Calculated properties

Formula; Symmetry; Case; Theory; Remark; Result; experiment
orthorhombic Al2SSe2; Imm2, no. 44; -; rev-vdW-DF2; -; "lowest optical phonon at the zone centre (negative if imaginary) 90.00 cm⁻¹; mean lattice thermal conductivity at 300 K 11.21 W/(m K); mean lattice thermal conductivity at 300 K with a single isotope of each element 11.69 W/(m K)"; -
hexagonal Ta2Ti3CN4; P-6m2, no. 187; -; LDA; doubtful: it includes the strain energy of another functional's geometry; energy of formation -1.44 eV per atom; -
2H-TaS2; P63/mmc; -; HSE06+D3(BJ); -; density of states within about 0.2 eV of the Fermi level 0.602 states/eV per atom; -
trigonal ZrSn2S4Se2; P3m1, no. 156; at 2 GPa; HSE06+D3(BJ); without LO-TO splitting; top optical phonon 373 cm⁻¹; -
trigonal lithium mercury bismuth fluoride (LiHgBiF6); P3, no. 143; -; r²SCAN; -; elastic Debye temperature 275.9 K; -
cubic vanadium telluride (V3Te); Pm-3m, no. 221; -; LDA; -; "density of states within about 0.2 eV of the Fermi level 1.003 states/eV per atom; mean Fermi velocity 2.810 10⁵ m/s"; -
orthorhombic MnS (manganese(II) sulfide); Cmc2_1, no. 36; -; r²SCANh; -; largest spin moment on one atom 4.398 μB; MnS (α, Fm-3m): ordered moment 5 μB (for Mn, 4.2 K)
LaCuAu2; I4/mmm; -; PBEsol; -; volume 20.6 Å³ per atom; -
monoclinic Rh-Cu-Ag compound RhCu2Ag2; C2/m, no. 12; -; r²SCAN; -; "density 10.35 g/cm³; mean distance to the nearest neighbour 2.649 Å; lattice constant a 8.360 Å; lattice constant b 3.874 Å; lattice constant c 5.961 Å; β of the conventional cell 132.2 °"; -
trigonal CaTlO6Br; P312, no. 149; -; MACE-MPA-0 (machine-learned potential); -; "shear modulus (Hill average) 22.57 GPa; Young's modulus (Hill average) 59.91 GPa; elastic constant C11 151.7 GPa; elastic constant C12 93.26 GPa; elastic constant C13 31.48 GPa; elastic constant C33 43.57 GPa"; -
trigonal Pb5SnS5Te; P3m1, no. 156; (11-20)-plane biaxial strain: -3%; r²SCAN+rVV10; -; density of states within about 0.4 eV of the Fermi level 0.056 states/eV per atom; -
tetragonal Mg-Sc-Zn compound Mg2ScZn; P4mm, no. 99; -; PBEsol; -; bulk modulus 51 GPa; -
Rh3Ir; Pm-3m; -3% uniaxial strain along [001]; GAM; -; volume 14.1 Å³ per atom; -
tetragonal Ti-Co compound Ti2Co; I4/mmm, no. 139; -; PBEsol+DMFT; -; "largest lasting moment of a d shell in the paramagnet 0.333 μB; largest instantaneous moment of a d shell 1.651 μB; mass enhancement of the quasiparticles 1.431"; -
Tl2ZnSiTe4; I-42m; -; HSE06; -; hole mass (harmonic mean over directions) 0.504 m_e; -
orthorhombic Mn-Fe-Ru compound Mn2FeRu; Pmm2, no. 25; at 4 GPa; r²SCAN+rVV10; -; volume 10.9 Å³ per atom; -